Computed values

Within PET-OMat-S (machine-learned potential), the (110) facet of Zn2SrN2 (P2/m, No. 10) (film thickness 7.6 Å) is found to have an E_surf of 0.22 J m⁻².
Within PBEsol, the (11-20) surface of InGa2As3 (P3m1) (4.1 Å film) is found to have an E_surf of 0.50 J m⁻².
Within PBEsol, the (110) facet of B2 RuSi (film thickness 12.4 Å) is found to have an E_surf of 1.90 J m⁻².
Within r²SCAN, the (100) facet of Pd2GdP2 (I4/mmm, No. 139) (film thickness 4.1 Å) (remark: doubtful: it includes the strain energy of another functional's geometry) is found to have an E_surf of 1.28 J m⁻².
Within CHGNet 0.3.0 (machine-learned potential), the (110) facet of NaSi2N3 (Cmc2_1, No. 36) (film thickness 9.5 Å) is found to have an E_surf of 1.14 J m⁻².
Within rigid-ion Morse (force field), the (100) facet of ordered Zr0.5Ti0.5O2 (I-4m2, No. 119) (film thickness 3.9 Å) is found to have an E_surf of 1.69 J m⁻².
The (001) facet of NiCoSi2 (P2_1, No. 4) (film thickness 13.4 Å) was studied in revPBE (remark: doubtful: it includes the strain energy of another functional's geometry), where its E_surf equals 1.24 J m⁻².
Within PBEsol, the (010) facet of ordered NbAs0.5P0.5 (Imm2, No. 44) (film thickness 8.6 Å) (remark: doubtful: it includes the strain energy of another functional's geometry) is found to have an E_surf of 2.78 J m⁻².